Computed values

Within r2SCAN+rVV10, Ca3PBr3 (Pm-3m, #221) is found to have a net magnetic moment μ of 0.0 μB/atom. Lu2Cs3Cl9 (P-3m1, #164) was studied in r2SCAN, where its net magnetic moment μ equals 0.0 μB/atom. MnMgF6 (R-3, #148) was studied in r2SCAN, where its E_f equals -3.1 eV per atom. Within r2SCAN+U+rVV10, WHICl (P2_1/m, #11) is found to have an E_f of -0.3 eV per atom.